DFT results

Task: estimate the r2SCAN+SOC result for the Pb$_{\mathrm{Ta}}$ defect (site 2 of 2) in Ta$_3$NbC$_4$ (tantalum niobium carbide) [Cmmm] (1 in 12) (remark: doubtful: it includes the strain energy of another functional's geometry).
Answer: substitutional energy 8.2 eV

Task: estimate the SevenNet-l3i5 (machine-learned potential) result for the Cl$_{\mathrm{O}}$ defect (next to 1 Al and 1 Ta) in Pb$_2$AlTaO$_6$ (lead aluminum tantalum oxide) [P4/mmm] (1 in 18).
Answer: substitutional energy 2.7 eV

Task: estimate the PBEsol result for vanadium replacing Hf in Hf$_2$Au intermetallic [I4/mmm] (under -0.75% of biaxial strain in the (001) plane, 1 in 18).
Answer: substitutional energy 1.3 eV

Q: What does r2SCAN give for the I$_{\mathrm{Te}}$ defect in antifluorite potassium telluride (1 in 8) (remark: doubtful)?
A: The substitutional energy is 0.9 eV.

Q: What does LDA give for the Bi$_{\mathrm{Ti}}$ defect in a sheet of Cl$_2$P$_2$TiZr (1 in 6) (remark: doubtful: it includes the strain energy of another functional's geometry)?
A: The substitutional energy is 3.1 eV.

Task: estimate the r2SCAN result for the Sr$_{\mathrm{K}}$ defect (10-fold site) in K$_4$HgP$_2$ (potassium mercury phosphide) [R$\bar{3}$m] (1 in 16) (remark: doubtful).
Answer: substitutional energy -0.3 eV

Task: estimate the PET-OMat-S (machine-learned potential) result for the Sn$_{\mathrm{Al}}$ defect in MoAlSi (molybdenum aluminum silicide) [P3$_2$12] (1 in 9).
Answer: substitutional energy 1.3 eV

Q: What does r2SCAN+D3(BJ) give for the Hg$_{\mathrm{In}}$ defect (site 2 of 2) in In$_2$Ga$_2$AlSb$_5$ (indium gallium aluminum antimonide) [Cm] (1 in 6) (remark: doubtful: it includes the strain energy of another functional's geometry)?
A: The substitutional energy is 0.9 eV.

Task: estimate the PET-OMAD-S (machine-learned potential) result for Al substituting for Si (next to 2 Si, 4 Ti and 3 Zr) in ZrTiSi2 [Pmn21] (1 in 16).
Answer: substitutional energy 1.0 eV

Task: estimate the PW91 result for the Br$_{\mathrm{Se}}$ defect in BiCuOSe [P4/nmm] (1 in 8) (remark: doubtful: it includes the strain energy of another functional's geometry).
Answer: substitutional energy 0.1 eV

Q: What does LDA give for S substituting for N (site 2 of 2) in β-Si3N4 [P63/m] (1 in 16) (remark: doubtful: it includes the strain energy of another functional's geometry)?
A: The substitutional energy is 5.4 eV.

Q: What does vdW-DF2 give for the Sb$_{\mathrm{Se}}$ defect in MoS$_3$SeV [P3m1] (1 in 4) (remark: doubtful: it includes the strain energy of another functional's geometry)?
A: The substitutional energy is 2.4 eV.

Q: What does AM05 give for the Cl$_{\mathrm{Se}}$ defect in Mg$_2$S$_3$SeZn$_2$ [P3m1] (under +1.6% of biaxial strain in the (0001) plane (on the ordered crystal's own axes), 1 in 4) (remark: doubtful: it includes the strain energy of another functional's geometry)?
A: The substitutional energy is 1.3 eV.

Q: What does SevenNet-0 (machine-learned potential) give for the N$_{\mathrm{O}}$ defect (6-fold site) in lanthana [P$\bar{3}$m1] (under -1% of biaxial strain in the (0001) plane, 1 in 18)?
A: The substitutional energy is 4.9 eV.

Task: estimate the MACE-MPA-0 (machine-learned potential) result for the N$_{\mathrm{O}}$ defect (next to 2 Mg and 4 Zn) in MgZn$_3$O$_4$ (magnesium zinc oxide) [Pm$\bar{3}$m] (1 in 16).
Answer: substitutional energy 4.1 eV

Q: What does PBE give for O substituting for N (next to 1 Ge and 3 Zn) in ZnGeN2 [P3m1] (1 in 18)?
A: The substitutional energy is -2.7 eV.

Q: What does r2SCAN give for the Ba$_{\mathrm{Sr}}$ defect in SrHfP$_2$ (strontium hafnium phosphide) [R$\bar{3}$m] (1 in 7)?
A: The substitutional energy is 0.5 eV.

Q: What does PBEsol give for V substituting for Sn in SnGeO4 [Cmmm] (1 in 4) (remark: doubtful)?
A: The substitutional energy is -1.7 eV.

Task: estimate the LDA result for the Ga$_{\mathrm{Si}}$ defect in hR3-calcium disilicide (under -1.2% of biaxial strain in the (0001) plane, 1 in 32) (remark: doubtful: it includes the strain energy of another functional's geometry).
Answer: substitutional energy 0.2 eV

Q: What does SevenNet-0 (machine-learned potential) give for the S$_{\mathrm{N}}$ defect (site 2 of 3) in Sc$_3$AlN$_4$ (scandium aluminum nitride) [Pmmm] (under +0.75% of biaxial strain in the (100) plane ({110} on the underlying cubic axes), 1 in 16)?
A: The substitutional energy is 1.4 eV.

Task: estimate the PET-OMAD-S+D3(BJ) (machine-learned potential) result for the Mo$_{\mathrm{W}}$ defect (next to 3 S and 3 Se) in SSe$_3$W$_2$ [P3m1] (1 in 8).
Answer: substitutional energy -0.3 eV

Q: What does LDA give for the Se$_{\mathrm{Cl}}$ defect in beta-zirconium nitride chloride (1 in 8) (remark: doubtful: it includes the strain energy of another functional's geometry)?
A: The substitutional energy is 3.1 eV.

Q: What does PBE give for Pb substituting for In in YSc2In2N5 [R-3m] (1 in 6)?
A: The substitutional energy is 2.3 eV.

Q: What does LDA give for the I$_{\mathrm{Se}}$ defect in S$_5$Se$_2$Sn$_4$Te [Cm] (1 in 4)?
A: The substitutional energy is -0.5 eV.

Task: estimate the PBEsol result for the Bi$_{\mathrm{Sn}}$ defect in SnSi$_5$ (tin silicide) [P3m1] (1 in 4).
Answer: substitutional energy 1.0 eV

Q: What does PET-OMat-S+D3(BJ) (machine-learned potential) give for the As$_{\mathrm{S}}$ defect (site 1 of 5) in S$_5$SeSn$_3$ [P3m1] (1 in 20)?
A: The substitutional energy is 1.7 eV.

Task: estimate the PBE result for As substituting for S (next to 3 Cr) in WCrS2Se2 [P3m1] (under -2% of biaxial strain in the (0001) plane, 1 in 8) (remark: doubtful: it includes the strain energy of another functional's geometry).
Answer: substitutional energy 1.5 eV

Q: What does MACE-MPA-0 (machine-learned potential) give for the C$_{\mathrm{As}}$ defect in a sheet of boron arsenide (1 in 16)?
A: The substitutional energy is 0.4 eV.

Task: estimate the SevenNet-l3i5+D3(BJ) (machine-learned potential) result for the O$_{\mathrm{N}}$ defect (next to 4 Ge) in Ge$_5$N$_8$Sn [R$\bar{3}$m] (1 in 16).
Answer: substitutional energy -1.7 eV

Q: What does PBEsol give for Ga substituting for Li in Heusler LiAg2In [Fm-3m] (1 in 8)?
A: The substitutional energy is 0.9 eV.

Q: What does PBE+rVV10L give for the Ru$_{\mathrm{Os}}$ defect in osmium [P6$_3$/mmc] (1 in 36) (remark: doubtful: it includes the strain energy of another functional's geometry)?
A: The substitutional energy is 0.0 eV.

Q: What does PBEsol give for the Pt$_{\mathrm{Au}}$ defect in Mo$_6$IrAu intermetallic [Pm$\bar{3}$] (1 in 4) (remark: doubtful: it includes the strain energy of another functional's geometry)?
A: The substitutional energy is -1.1 eV.